Simulation summary

Mg substituting for Ti (3-fold site) in Ti3ZnC2 (P63/mmc) (1 in 24) was studied in DFT-HSE06, where its substitutional energy equals 2.45 eV.
Si substituting for Ge (site 1 of 3) in Ti3Nb3Ge4 (C2) (1 in 12) was studied in DFT-PBEsol, where its substitutional energy equals -0.30 eV.
Cu substituting for Fe (site 2 of 2) in Mn3Fe4 (R3) (1 in 20) was studied in DFT-r2SCAN (remark: doubtful: the cells may differ in a second way, such as a distortion that only some of them made, so their differences needn't come from the stated change), where its substitutional energy equals -4.72 eV.
Within PET-OMat-S (machine-learned potential), a Li atom occupying a W lattice site (Li_W) in HfSiW (#62) (1 of 8 replaced) is found to have a substitutional energy of 0.81 eV.
A Hg atom occupying an Al lattice site (Hg_Al) in Al2CS (#115) (1 of 16 replaced) was studied in MACE-MPA-0 (machine-learned potential), where its substitutional energy equals 3.09 eV.
An Au atom occupying a Ca lattice site (Au_Ca) in K2NiF4-type Ca2O4Si (#139) (1 of 10 replaced) was studied in vdW-DF-C09 (remark: doubtful: it includes the strain energy of another functional's geometry), where its substitutional energy equals 8.90 eV.
An As atom occupying a Ta lattice site (As_Ta) in L12 Co3Ta (#221) (1 of 8 replaced) was studied in DFT-PBEsol, where its substitutional energy equals 1.09 eV.
Bi substituting for W in Nb4WC2N3 (P-6m2) (1 in 4) was studied in PET-MAD-S 1.6 (machine-learned potential), where its substitutional energy equals 5.16 eV.
A Zn atom occupying a Ti lattice site (Zn_Ti) in A15 AuTi3 (1 of 24 replaced) was studied in PET-OMAD-S (machine-learned potential), where its substitutional energy equals 0.57 eV.
Al substituting for Ga in Ta2MoGa (P4/mmm) (1 in 8) was studied in rev-vdW-DF2 (remark: doubtful: it includes the strain energy of another functional's geometry), where its substitutional energy equals 0.04 eV.
A Te atom occupying a Sb lattice site (Te_Sb) (site 2 of 2) in Ag2KRb3Sb2 (#6) (1 of 8 replaced) was studied in DFT-r2SCAN (remark: doubtful), where its substitutional energy equals -0.14 eV.
Within DFT-r2SCAN, a Zn atom occupying a Cu lattice site (Zn_Cu) (10-fold site) in Al5Cu3Ir2 (#12) (1 of 12 replaced) is found to have a substitutional energy of 0.11 eV.
Within DFT-PBEsol, a Sb atom occupying a vanadium lattice site (Sb_V) (12-fold site) in B2V3 (#127) (1 of 18 replaced) is found to have a substitutional energy of 2.68 eV.
Within MS0, an Al atom occupying a Pb lattice site (Al_Pb) (6-fold site) in PbS (#11) (1 of 16 replaced) (remark: doubtful: it includes the strain energy of another functional's geometry) is found to have a substitutional energy of -0.94 eV.
Within DFT-PBEsol, an Ag atom occupying an Ir lattice site (Ag_Ir) in L12 Ir3Ti (1 of 24 replaced) is found to have a substitutional energy of 1.50 eV.
A Pd atom occupying a Cu lattice site (Pd_Cu) in CuSTl (#129) (1 of 8 replaced) was studied in DFT-r2SCAN (remark: doubtful: it includes the strain energy of another functional's geometry), where its substitutional energy equals 0.22 eV.